[DFT (r2SCAN)] Sc₂Tc₃Si₄ (P2₁/c, no. 14), helium at an interstitial site (Heᵢ): change of the cell's net moment with one He atom added = 0.00 μB
[DFT (r2SCAN)] TaPd (P4/nmm, no. 129), helium at an interstitial site (Heᵢ): change of the cell's net moment with one He atom added = 0.00 μB
[DFT (r2SCAN)] cubic nickel diphosphide, helium at an interstitial site (Heᵢ): change of the cell's net moment with one He atom added = 0.00 μB
[DFT (r2SCAN)] V₃C₂ (Cmcm, no. 63), helium at an interstitial site (Heᵢ): change of the cell's net moment with one He atom added = 0.00 μB